{"formula": "O3V2", "sg": "Pbcn", "xc": "r2SCAN+U", "crystallographic density Dx [g cm⁻³]": 5.06, "E_hull (compound itself excluded from the hull) [meV atom⁻¹]": 38, "observed": "O3V2 (R-3c): density = 4.87 g/cm³ (293 K)"}